Computed values

[HSE06] In2Al5P6As (space group R3m): calculated smallest direct gap = 2.783 eV
[HSE12] wurtzite-stannite copper zinc silicon selenide, under 1 GPa pressure: calculated smallest direct gap = 2.131 eV, median photon energy hν for optical transitions = 6.559 eV; vs experiment: Cu2ZnSiSe4 (wurtz-stannite, Pmn21) at ambient pressure: smallest direct gap = 2.35 eV (300 K)
[HSE06] Rb2LaReN4 (rubidium lanthanum rhenium nitride) (space group I-4, No. 82), at the lattice parameters of K2LaReN4 (remark: doubtful: it relaxed to a cell whose proportions differ from the given one's by over 8%): calculated smallest direct gap = 3.120 eV
[HSE06] ZnCd3S4 (space group I-42m): calculated smallest direct gap = 2.322 eV
[r2SCAN] Zn2SnGeN4 (space group Pmn21, No. 31), under biaxial strain of +0.75% in the (010) plane: calculated smallest direct gap = 0.978 eV
[HSE06] ordered Ga0.25Al0.75P (space group Pmm2, No. 25), under biaxial strain of +0.75% in the (100) plane: calculated smallest direct gap = 2.271 eV
[HSE06] BeAg2SnTe3S (space group P1, No. 1): calculated smallest direct gap = 1.372 eV, median photon energy hν for optical transitions = 4.808 eV
[r2SCAN] Pb4Cu4TeSSe4 (space group P-1, No. 2), at the lattice parameters of Ba4Cu4TeSSe4 (remark: doubtful: the gap is so narrow that the bands may be crossed or inverted): calculated smallest direct gap = 0.077 eV